An In atom (with a share of the trapped electrons; neighbours O at 2.13, 2.16, 2.26, 2.34 and 2.47 Å; nearest metal In at 2.96 Å; 3.86 Å from the defect) at an O vacancy holding one H (charge -1; as H on metal; the missing O was bonded to 3 In; nearest metals In at 1.9 Å, In at 2.0 Å, In at 2.2 Å, Zn at 3.0 Å and In at 3.1 Å) in amorphous InGaZnO4 was studied in HSE06 on r2SCAN geometries (remark: such values missed their lab check, which had only other elements; a learned potential made the glass; it may ionize in a larger cell; metals trap two of the electrons, and in HSE06 such forms are almost never as stable as charge +1), where its QCC C_Q for In-115 equals -237 MHz and its electric field gradient asymmetry parameter equals 0.69.